First-principles data

formula  case  method  remark  ΔE_ads relative to the clean surface (positive = weaker adsorption) [eV]
(CH3)3CNH2 adsorbed on the Mo(110) surface at an ethylbenzene precoverage of 1.7 nm⁻²  1.75 nm² cell, PhEt: ethylbenzene  RPBE//rev-vdW-DF2  the same calculation in rev-vdW-DF2 missed its lab check on clean surfaces; the search may have missed a lower arrangement of the layer; the clean surface's cell may differ in width  0.43
Ru(Me-amd) adsorbed on Ru(10-15) precovered with 13.3 O per nm²  1.35 nm² cell, Me-amd: N,N'-dimethylacetamidinate  rev-vdW-DF2  this method missed its lab check on clean surfaces; the layer rearranges into a higher form than its reference, and a lower one may exist; the search may have missed a lower arrangement of the layer; it binds differently on the clean surface  1.76